Calculated properties

- sandwich of non-crystalline Al2O3 between TiN(001) slabs (oxygen content raised by 5.2 atoms per nm²), Ti atom (bonded to 5 N at 1.93 to 2.14 Å; 2.3 Å from the defect's centre; 0.3 Å into the electrode from the electrode's outer plane) at an O vacancy (2.1 Å into the amorphous Al2O3 from the electrode's outer plane) in a stack: r2SCAN ΔSCF (remark: atoms' shifts narrowly missed their lab check; one small model of the interface; the stack has a lower, rebuilt form) Ti 2p3/2 BE (vs. EF, calibrated to one measured line) 455.30 eV, Ti 2p core-level shift relative to the mean binding energy inside the defect-free electrode 0.27 eV
- gaseous Sb(SiMe3)Cl2, name: dichloro(trimethylsilyl)antimony: G0W0@ωB97X-D3(BJ)//ωB97X-D3(BJ) BE of occupied level 1 (levels counted from the highest, degeneracies grouped) 8.7 eV
- amorphous InGaZnO_x (In/Ga/Zn molar ratio 2/1/3), In atom (bonded to 5 O at 2.10 to 2.18 Å), quenched sample no. 3, free of defects: LAK on r2SCAN geometries (remark: such values missed their lab check, which had only other elements; a learned potential made the glass) ¹¹⁵In quadrupole coupling C_Q (eQV_zz/h) 204 MHz
- Al (Fm-3m), interstitial O next to a vacancy of Al: r2SCAN (remark: not checked against measurements) formation energy relative to the most stable O site 0.56 eV